First-principles data

Rh in Fm-3m, Ru-O pair (Ru on Rh's site and interstitial O), 108-site supercell, 4.20 Å apart, sharing 1 host neighbour, O beside 4 Rh
functional: DFT-r2SCAN
closest O-Rh contact: 1.91 Å

wurtzite AlN in P63mc, Zr on Al's site, charge -1, spin 1, about C3v symmetry, nucleus: N with 4 Al at 1.92 to 1.93 Å and 1 Zr at 2.66 Å, 2.66 Å from the atom with the most spin
functional: DD-PBE0 on HSE06 geometries
a_iso(¹⁴N): -1.20 MHz
axial part b of the ¹⁴N hyperfine interaction (A∥ = a_iso + 2b): -0.74 MHz
C_Q(¹⁴N): 0.81 MHz
net spin within the atom's Voronoi cell: 0.065 electrons

amorphous In-Ga-Zn oxide (In:Ga:Zn = 4:2:3), O atom (bonded to 1 In, 1 Ga and 1 Zn; 3.58 Å from the defect) at an O vacancy holding one H (charge -1; as H on metal; the missing O was bonded to 2 In and 2 Zn; nearest metals In at 1.7 Å, In at 2.1 Å, Zn at 2.3 Å, Zn at 2.3 Å and In at 3.2 Å)
functional: DFT-r2SCAN
remark: such values missed their lab check; a learned potential made the glass; metals trap two of the electrons, and in HSE06 such forms are almost never as stable as charge +1
oxygen-17 quadrupolar coupling C_Q: 5.00 MHz
asymmetry parameter η of the electric field gradient tensor: 0.24

alpha-quartz silicon dioxide in P3₂21, vacancy-carbon pair (v(O)–C(Si)), μ_tot(q = +2) = 0 μB, μ_tot(q = +1) = 1 μB, q = +2 in a metastable atomic configuration
functional: DFT-HSE06
remark: one charge is never the lowest (negative U); one vibration describes it poorly; such values missed their lab check
S (q = +2, from the q = +1 geometry): 59
effective phonon energy ħΩ in charge state +2, along the +2/+1 configuration coordinate: 35 meV
S (q = +1, from the q = +2 geometry): 51
effective phonon energy ħΩ in charge state +1, along the +2/+1 configuration coordinate: 51 meV

V_Si near the Si₃N₄/Si(001) interface, site with 4 bonded Si neighbours, 3.8 Å into Si from interface 1
functional: DFT-HSE06
remark: one site in one model; the defect moves or rebonds away from this site
net spin moment, q = -2: 0.00 Bohr magnetons
d(Si–Si), shortest across the vacancy in the -2 charge state: 2.37 Å

SiF₂I* on Si/Ti-terminated Ti₅Si₃(0001)
functional: RPBE//rev-vdW-DF2
remark: the same calculation in rev-vdW-DF2 missed its lab check; the program warned about an electronic state; some starts fell apart, so it may be short-lived
energy of formation from HF(g), SiH₄(g), HI(g) and H₂(g): -4.12 eV

an N dangling bond (backed by two Si and one Ga) with added H near the interface of Si3N4 on the polar faces of Al0.25Ga0.75N, 1.4 Å into the amorphous Si3N4 from interface 1, the metal face, (0001), of Al0.25Ga0.75N against Si3N4
functional: TASK
remark: one site in one model; one charge is only metastable; the glass itself may hold the carrier; a lower structure may be missing; involves a charge at which the stack's own anions bond to each other; the defect moves or rebonds away from this site; the carrier is trapped on other atoms nearby; the same calculation in HSE06 missed its lab check
E_t − E_v (+2/+1), Al₀.₂₅Ga₀.₇₅N: -0.08 eV

Ge4SeS3 in P-1, C on Ge's site, an ordered alloy, on the 2i site with 2 S + 1 Se neighbours at a mean 2.47 Å, with the pure elements as reservoirs
functional: DFT-HSE06
remark: not checked against measurements
formation energy (charge -2, Fermi level at VBM): 6.28 eV

a shorted capacitor of tetragonal (P4mm) BaTiO3 (001) on SrO-ended SrRuO3(001) and under Ag(001), 17 cation planes thick, ending in TiO2, cubic perovskite SrRuO3 and fcc Ag strained to fit the film, abrupt single-domain model, polarized away from the top interface, reached by spontaneous reversal from the opposite polarity, planes counted from the interface that the polarization points away from
functional: r²SCAN+rVV10
remark: not checked against measurements
out-of-plane polar shift between the cation and anion sublattices at cation layer 7: 0.15 Å
out-of-plane polar shift between the cation and anion sublattices at cation layer 8: 0.13 Å
out-of-plane polar shift between the cation and anion sublattices at cation layer 9: 0.15 Å
out-of-plane polar shift between the cation and anion sublattices at cation layer 10: 0.13 Å
out-of-plane polar shift between the cation and anion sublattices at cation layer 11: 0.15 Å
out-of-plane polar shift between the cation and anion sublattices at cation layer 12: 0.13 Å

the reaction CH3NC(CH3)O* → CH3C(O)NCH2* + H* on Cu(111)
functional: RPBE//rev-vdW-DF2
intrinsic activation energy of the surface step, from the adsorbed reactant: 1.66 eV

Cr₃Si (trichromium silicide) in Pm3̄n, anti-site disordering, chemical long-range order 0.75 (1 ordered, 0 random), started with aligned moments, static atoms, averaged over all directions
functional: LDA + Kubo-Greenwood on PBEsol geometries
remark: not checked against measurements
residual resistivity ρ_↑ of the spin channel parallel to the initial magnetic moments: 200 μΩ cm
spin-down residual resistivity (spin antiparallel to the initial moments): 200 μΩ cm

HfZrO4 in Pc, W on Hf's site, polar orthorhombic phase, Hf and Zr in alternate (001) planes, charge 0, spin 1, about C1 symmetry, nucleus: W with 7 O at 2.03 to 2.26 Å, part of the defect and with the most spin
functional: DD-PBE0 on HSE06 geometries
remark: transition-metal guests' couplings missed their lab check; much of the isotropic part may be the PAW potential's error; the PAW potential made test molecules' isotropic parts too large; the orbital term is left out, and may be large; the isotropic part lacks core polarization
¹⁸³W Fermi contact coupling a_iso: -196 MHz

gaseous VCl3(NiPr2), name: trichloro(diisopropylamido)vanadium
functional: ωB97M-V//ωB97X-D3(BJ)
ΔE for anion relaxation from the neutral equilibrium structure: -0.50 eV

OH-covered monoclinic HfO₂(1̄11) (2.3 terminal OH nm⁻², 2.3 bridging OH nm⁻²), band of the antisymmetric deformation of CH3 bonded to C (4 modes per cell) at the reacting site after the step O-H* + AlEt3 → O-AlEt2* + C2H6, slab model with a cell area of 1.3 nm²
functional: rev-vdW-DF2
remark: not checked against measurements; the product may have lower forms
IR intensity per cell from the dynamic dipole normal to the surface: 5.0 km/mol

SiHI2 adsorbed on Si-terminated IrSi(011) (axes b < a < c) precovered with 4.4 PF3 per nm², periodic surface cell of 1.57 square nanometres
functional: RPBE//rev-vdW-DF2
remark: the same calculation in rev-vdW-DF2 missed its lab check on clean surfaces; an adsorbed state may be short-lived
E_form (ref. HI(g), SiH₄(g), H₂(g)): 0.57 eV
ΔE_ads relative to the clean surface (positive = weaker adsorption): 2.88 eV

the reaction Ni(CO)4* → Ni(CO)3* + CO* on Si-terminated NiSi2(111) precovered with 15.6 Si per nm², 1.15 nm² cell
functional: harmonic transition-state theory on RPBE//rev-vdW-DF2
log10 of the reverse rate coefficient in s⁻¹ per surface site at 300 °C, for unit coverages of the reacting species: 3.4
log10 of the probability of reaction per surface impingement from the gas at 300 °C: -15.7

4H-silicon carbide, defect pair of vanadium on the silicon site and a carbon-on-silicon antisite defect, 4H polytype, charge -1, C1 symmetry, local vibrational mode: the 3rd highest of 5 found about its light atoms, mostly of atoms other than the defect's C, in a phonon gap
functional: DFT-r2SCAN
remark: the defect has a further local mode, which wasn't calculated
fraction of the mode's kinetic energy on one C atom 1.67 Å from the defect C atom: 0.06
modal KE fraction (nearby C, 3rd highest value of 3): 0.05

amorphous In-Ga-Zn-O (In:Ga:Zn = 1:4:1), Zn atom (neighbours O at 1.92, 1.96 and 2.05 Å; H at 1.83 Å; nearest metal Ga at 2.61 Å; 1.83 Å from the defect) at an O vacancy holding one H (charge -1; as H on metal; the missing O was bonded to 1 In, 1 Ga and 2 Zn; nearest metals Zn at 1.9 Å, Zn at 2.0 Å, Ga at 2.2 Å, In at 2.2 Å and Ga at 3.4 Å)
functional: LAK ΔSCF on r²SCAN geometries
remark: not checked against measurements; a learned potential made the glass; metals trap two of the electrons, and in HSE06 such forms are almost never as stable as charge +1; includes a lasting rearrangement of the glass; without the cell's charged background, about 0.2 eV higher per unit of positive charge
Zn 2p core-level binding energy shift relative to the Zn average in the defect-free film: 0.23 eV

monoclinic zirconium dioxide, tantalum-chlorine pair (Ta(Zr)–Cl(O)), charge +1, spin 1/2, on the O site with 3 Zr at a mean 2.09 Å, about C1 symmetry, nucleus: Cl with 1 Ta at 2.37 Å, 2 Zr at 2.45 to 2.61 Å and 3 O at 2.63 to 2.71 Å, part of the defect, 2.37 Å from the atom with the most spin
functional: DD-PBE0 on HSE06 geometries
remark: the isotropic part lacks core polarization
a_iso(³⁵Cl): -5.60 MHz
A_aniso(³⁵Cl) (A∥ = A_iso + 2A_aniso): 1.41 MHz

amorphous In-Ga-Zn-O (In:Ga:Zn = 3:1:1), O atom (bonded to 2 In and 2 Ga; to 2 In and 1 Ga without the defect; 3.81 Å from the defect) at interstitial H (charge -1; as a hydroxyl; nearest metals In at 2.4 Å, In at 2.7 Å, In at 2.7 Å, In at 3.0 Å and Ga at 3.2 Å)
functional: HSE06 on r²SCAN geometries
remark: such values missed their lab check; a learned potential made the glass; the structure isn't a minimum in HSE06; it may ionize in a larger cell; metals trap two of the electrons, and in HSE06 such forms are almost never as stable as charge +1
oxygen-17 quadrupolar coupling C_Q: 2.35 MHz

the reactant complex of the gas-phase ligand exchange NiH(tmeda)Cl + AlH3 → NiH2(tmeda) + AlH2Cl, triplet; tmeda: tetramethylethylenediamine
functional: ωB97M-V//ωB97X-D3(BJ)
remark: not checked against measurements; a ground state's spin is unsure
H(298 K) − ΣH(free reactants, 298 K): -149.3 kJ/mol

Ir(hfac)(CO)2 adsorbed on Ir(111) precovered with 5.6 NH per nm², 1.61 nm² cell, hfac: hexafluoroacetylacetonate
functional: rev-vdW-DF2
remark: this method missed its lab check on clean surfaces; the layer rearranges into a lower form than its reference; the layer has a lower arrangement that the search missed; the search may have missed a lower arrangement of the layer
adsorbate binding energy (negative = attractive): -2.74 eV

amorphous oxide of Ga and Zn in the atomic ratio 1:5, Zn atom (bonded to 3 O at 1.87 to 1.89 Å), sample 4, generated by quenching, no defect introduced
functional: r²SCAN with semicore states
remark: such values missed their lab check; a learned potential made the glass
⁶⁷Zn C_Q: 60.3 MHz

an S vacancy with added Cl near the interface of amorphous HfO2 on monolayer WS2, 1.5 Å into the monolayer WS2 from interface 1
functional: HISS
remark: one site in one model; not checked against measurements
atomic Cl binding energy (positive if bound), E_F at the VBM of single-layer WS₂: 4.39 eV
ΔE_b (positive if bound) vs. a free Cl atom, E_F = (E_VBM + E_CBM)/2 of monolayer WS₂: 3.32 eV

tetragonal STO, titanium vacancy defect (v(Ti)), μ_tot(q = 0) = 0 μB, μ_tot(q = -1) = 1 μB, q = 0 in a metastable atomic configuration
functional: DD-r²SCAN
remark: a lower electronic state was found; one charge is never the lowest (negative U); one charge would lose its carrier to a band; depends on the cell's size; may include a distortion of the host itself; such barriers missed their lab check, and real ones can be far lower
nonradiative electron capture barrier in the Marcus approximation, charge state 0 before capture: 2.08 eV
height of the crossing point above the initial-state minimum in the configuration coordinate diagram, hole capture at q = -1: 0.30 eV
activation barrier for capture of a hole at charge -1, Marcus model: 0.27 eV

interstitial H near the interface of amorphous Al2O3 on SnO(001), in SnO, 5.3 Å from interface 2, +1 charge state attached to 1 O, -1 charge state attached to 2 Sn
functional: TASK
remark: one site in one model; the same calculation in HSE06 missed its lab check
U_eff = E(q+1) + E(q−1) − 2E(q) at q = 0: -0.80 eV

a-Ti₄₈B₁₂N₄₀, melt-and-quench method
functional: DFT-PBEsol
remark: some light atoms bonded to each other; a learned potential made the glass
density of states at the Fermi energy N(E_F): 0.43 states/(eV atom)

C replacing Si near the interface between nitrided SiO₂ and the 4H-SiC(112̄0) substrate, interface 1, depth 0.9 Å on the 4H-SiC side
functional: DFT-r2SCAN
remark: one site in one model; one charge is only metastable; the same calculation in HSE06 missed its lab check
thermodynamic transition level ε(+1/0) relative to the 4H-SiC valence band maximum: -0.21 eV
thermodynamic transition level ε(0/-1) relative to the 4H-SiC valence band maximum: 2.84 eV
thermodynamic transition level ε(-1/-2) relative to the 4H-SiC valence band maximum: 3.37 eV

the aqueous cleavage of the In-As bond of In(OH)2(H2O)-AsH2 (a cluster model of InAs) by acetic acid, 3 further explicit waters, etchant at 1 mol/L, a path on which the metal first binds the new group
functional: LC-ωPBE-D3(BJ)/SMD//B3LYP-D4
remark: this method missed its lab check; the metal has fewer neighbors than in many solids, so may react far more easily than its film; the metal may hold too few waters; ωB97M-V's barriers on metals are below measured ones
log₁₀(k_TST/s⁻¹) per bond (25 °C, [etchant] = 1 M): -2.1

Mo2C in Pbcn, dissolved Na, rich limits set by the pure elements or spontaneous vacancies, ignoring other compounds
functional: DFT-r2SCAN
remark: this method missed its lab check
activation energy for Mo-vacancy-mediated diffusion at equilibrium under Mo-rich conditions, referenced to the most stable site: 5.16 eV
activation energy for Mo-vacancy-mediated diffusion at equilibrium under C-rich conditions, referenced to the most stable site: 4.91 eV

PSG with a 1:8 P:Si atomic ratio (modeled as Si₃₂P₄O₇₄), reaction Si-O + CH3OH → Si-OCH3 + H-O of one molecule with one Si-O bond, at one 1.63 Å bond picked for a low transition state, with the attacked Si bonded to 4 O, and the leaving O to 1 P and 1 Si at an angle of 155° to the bond, in the product
functional: r²SCAN+rVV10
remark: the glass is a bond-switching model
attacked-Si Bader charge: 3.25 e
Bader charge on the leaving O atom: -1.46 e
net atomic charge of the molecule's O from Bader analysis: -1.38 e
Bader effective charge of the H atom that undergoes transfer: 0.68 e

rutile TiO2 with 2 Al for Ti and 1 O vacancy in 8 formula units, lowest arrangement found, (101) film strained 50% of the way to the lattice of MoO2, space group P1
functional: DFT-PBEsol
remark: not checked against measurements; the film keeps a shear from its dopants' order
in-plane misfit strain from the basal lattice constant (tensile positive): 3.27 %
in-plane strain imposed via lattice parameter c (positive = tensile): -2.96 %